DFT-r2SCAN run on columbium in Im-3m, Ag_i defect finished: partial charge on silver from Bader analysis = -1.20 e, Ag magnetic moment = 0 μ_B, V_rel = 26.5 Å³, nearest Ag–Nb separation = 2.42 angstrom
r²SCAN+rVV10//rev-vdW-DF2 run on elementary step CHC* + O* → C2* + OH* on Ir(100) (remark: not checked against measurements) finished: reaction energy relative to isolated adsorbed species, without coadsorbate interactions = 0.69 eV
harmonic transition-state theory on RPBE//rev-vdW-DF2 run on reaction AlH(dmap)* → AlH* + dmap* on Al/Cu-terminated θ-CuAl2(101), dmap: 1-dimethylamino-2-propoxide (remark: the surface itself rearranges; DFT didn't follow the whole path) finished: log10 of the rate constant of the forward reaction in s⁻¹ at 200 °C = 0.3, log10 of the rate constant of the forward reaction in s⁻¹ at 300 °C = 2.4, log10 of the rate constant of the forward reaction in s⁻¹ at 400 °C = 3.9, log10 of the reverse rate constant in s⁻¹ at 300 °C, per site at unit coverages = 7.8
DFT-r2SCAN run on copper in Fm-3m, cleavage fracture on a (100) plane decorated with Ge_Cu substitutional defects, 3.92 Ge per nm² or 1 per 4 primitive cells of the plane, neutral cell, cut between atomic planes 1.79 Å apart, with Ge in the crystal before cleaving finished: partial charge on germanium from Bader analysis = -0.01 e, nearest Ge–Cu separation = 2.527 angstrom
r²SCAN+rVV10 run on TiN(100) (clean surface), surface N atom (bonded to 5 Ti, and to Zr of the adsorbate; 0.1 Å above the adsorbate-free surface's top heavy atom) beside the adsorbed product of the step Zr(NEtMe)4 → Zr(NEtMe)3* + NEtMe*, coverage 0.86 per nm² (remark: the product may have lower forms) finished: shortest N-Ti bond distance = 2.12 angstrom, largest bond length d(N–Ti) = 2.22 angstrom, length of the N-Zr bond to the adsorbed species = 2.12 angstrom
rev-vdW-DF2 run on RhCp(CO)2 adsorbed on Rh(211) precovered with 11.2 H per nm², 1.78 nm² cell (remark: an adsorbate's ring lies on the surface, and has nearly left its metal) finished: net charge of the adsorbed species by Bader analysis = -0.32 e, change in work function due to adsorption = -0.42 eV, highest adsorbate normal-mode frequency (harmonic approximation) = 3124 cm^-1
DFT-PBEsol run on α-cristobalite SiO2(101) with 4.9 single silanols per nm², band of the antisymmetric C-H stretch of CH3 bonded to two Al (the higher in wavenumber of 2 such; one mode per cell) at the reacting site after the step O-SiMe3* + Al2Me6 → O-Al2Me5* + SiMe4 (earlier: SiMe3(NMe2) binds at O-H and loses NMe2 as HNMe2), 1.6 nm² cell (remark: not checked against measurements; the product may have lower forms) finished: infrared intensity I_⊥ (per cell, field perpendicular to the surface plane) = 0.0 km/mol
PBE0-D3(BJ)/SMD//B3LYP-D4 run on attack of H3PO4 on SiF3-OGa(OH)2(H2O) (a cluster representing gallium silicate) that breaks the Si–O bond in water, 3 further explicit waters, etchant at 1 mol/L, associative path (remark: this method missed its lab check; includes the metal's uptake of water; the metal may hold too few waters; forms with a further bridge, which can be much lower, were left out) finished: ΔG(INT3, adduct) vs. separated reactants at 25 °C = -10.7 kJ mol⁻¹, free energy ΔG of the fourth reaction intermediate referenced to infinitely separated reactants (adduct, 25 °C) = -1.1 kJ mol⁻¹, relative Gibbs energy of transition state 5 (Si–O scission, 25 °C, separated reactants = 0) = 14.9 kJ mol⁻¹, Gibbs energy ΔG of the post-reactive complex relative to the reactants at infinite separation (25 °C) = -1.2 kJ mol⁻¹
r²SCAN+rVV10 run on Sn on Mo's site beside an adatom of H in free-standing monolayer 2H-MoS2 (remark: a lower bound, as the guest's own compounds aren't counted; not checked against measurements) finished: neutral formation energy, molybdenum-rich, tin from α-Sn, hydrogen from H2 gas = 5.26 eV, neutral formation energy, sulfur-rich, tin from α-Sn, hydrogen from H2 gas = 2.49 eV
PBEsol on HSE06 geometries run on zinc-blende GaP in F-43m, S on P's site next to a vacancy of Ga, charge 0, spin 1, about C3v symmetry, nucleus: S with 3 Ga at 2.35 Å, part of the defect, 3.81 Å from the atom with the most spin (remark: the isotropic part lacks core polarization) finished: A_iso(³³S) = -0.97 MHz, ³³S axial hyperfine coupling constant b (where A∥ = a + 2b) = -0.12 MHz
HISS run on 4H-SiC in P63mc, Ge on Si's site next to a vacancy of Si, on the hexagonal site of Si and the hexagonal site of Si, net spin 2 μB at charge 0 and 3 μB at charge -1, in a metastable form at charge 0 (remark: the same atoms are lower as another defect; may be a broken-symmetry spin state; the pair isn't bound at some charges; such values missed their lab check) finished: E_em^vert (e⁻ capture, initial q = 0) = 1.68 eV, vertical photoionization energy for electron emission from charge state -1 = 2.19 eV, vertical optical emission energy, defect to valence band, charge -1 before capture = 1.49 eV, vertical photoionisation energy for hole release from charge state 0 = 2.00 eV
DFT-HSE06 run on sapphire (aluminum(III) oxide), Rh_Al defect, charge +2, spin 1, about C1 symmetry, nucleus: O with 3 Al at 1.88 to 2.03 Å and 1 Rh at 1.94 Å, 1.94 Å from the atom with the most spin (remark: the sign means little, as η is near 1) finished: oxygen-17 quadrupole coupling constant (QCC) = -5.57 MHz, EFG asymmetry (V_xx − V_yy)/V_zz = 0.92